- Na2CrCl4 (Ibam): r2SCAN+U total magnetic moment per atom 0.00 μ_B/atom
- Mn2OTe (P4/mmm): DFT-r2SCAN total magnetic moment per atom 0.00 μ_B/atom
- NbTeSe (Pmmn): r2SCAN+D4 total magnetic moment per atom 0.00 μ_B/atom
- La3FeO6 (Cmc21): r2SCAN+U total magnetic moment per atom 0.50 μ_B/atom
- TlLaBr6 (R3): r2SCAN+rVV10 total magnetic moment per atom 0.00 μ_B/atom
- technetium(IV) chloride (P2/c): r2SCAN+rVV10 total magnetic moment per atom 0.00 μ_B/atom
- samarium monobismuthide (Fm-3m): r2SCAN+rVV10 (remark: 4f moments left out) total magnetic moment per atom 0.00 μ_B/atom
- trisodium trithioarsenite (P213): DFT-r2SCAN total magnetic moment per atom 0.00 μ_B/atom
- Cs2OsO2Cl4 (I4/mmm): r2SCAN+rVV10 total magnetic moment per atom 0.00 μ_B/atom
- Mn3PN4 (P-43m): DFT-r2SCAN total magnetic moment per atom 0.50 μ_B/atom
- CsCuCoF6 (C2/c): r2SCAN+U total magnetic moment per atom 0.00 μ_B/atom
- Li4RaBaTe4 (Cmmm): HSEsol total magnetic moment per atom 0.00 μ_B/atom
- tetragonal Ruddlesden-Popper Sr3Hf2O7: r2SCANh total magnetic moment per atom 0.00 μ_B/atom
- CuCoMnF6 (Pc): r2SCAN+U (remark: the magnetic order is undecided) total magnetic moment per atom 0.00 μ_B/atom
- SrNiPd4Sb3 (Cmcm): DFT-r2SCAN total magnetic moment per atom 0.00 μ_B/atom
- AcOBr (P4/nmm): vdW-DF3-opt2 total magnetic moment per atom 0.00 μ_B/atom
- Na2CuCdF7 (Imma): DFT-HSE06 total magnetic moment per atom 0.00 μ_B/atom
- Hf2Fe2In (P4/mbm): DFT-r2SCAN total magnetic moment per atom 0.69 μ_B/atom
- VMnNi2Sb2 (I-42d): r2SCAN+rVV10 total magnetic moment per atom 1.00 μ_B/atom
- V4O7 (I-4): DFT-PBE total magnetic moment per atom 0.00 μ_B/atom
- NdInTe2 (R-3m): r2SCAN+rVV10 (remark: 4f moments left out) total magnetic moment per atom 0.00 μ_B/atom
- CuF2 (P42/n): r2SCAN+D4 total magnetic moment per atom 0.00 μ_B/atom
- half-Heusler LuPdBi: DFT-r2SCAN total magnetic moment per atom 0.00 μ_B/atom
- CaO2H2 (Pmn21): DFT-PBE total magnetic moment per atom 0.00 μ_B/atom
- LaTiNbO6 (C2): DFT-PBE total magnetic moment per atom 0.00 μ_B/atom
- CaVO2 (Fd-3m): DFT-r2SCAN total magnetic moment per atom 0.00 μ_B/atom
- BaSrMn3As4 (Amm2): DFT-r2SCAN total magnetic moment per atom 0.00 μ_B/atom
- RbOs2O6 (Fd-3m): r2SCAN+rVV10 total magnetic moment per atom 0.00 μ_B/atom
- potassium cyanide (C2/m): DFT-r2SCAN total magnetic moment per atom 0.00 μ_B/atom
- Ni(NH3)2Cl2 (Cm): HSE06+D3 total magnetic moment per atom 0.00 μ_B/atom
- CuFeF6 (P2/c): DFT-PBE total magnetic moment per atom 0.00 μ_B/atom
- Li5AlSi2 (P-6m2): DFT-PBE total magnetic moment per atom 0.00 μ_B/atom